PdZnIn4 (#123); r²SCAN; elastic stiffness C11: 105 GPa; elastic stiffness C12: 48.9 GPa; elastic stiffness C13: 48.9 GPa; elastic stiffness C33: 92.6 GPa; elastic stiffness C44: 30.8 GPa; elastic stiffness C66: 22.8 GPa
Ca2(Se2O5)(SeO3) (P-1); r²SCAN; bulk modulus K: 40 GPa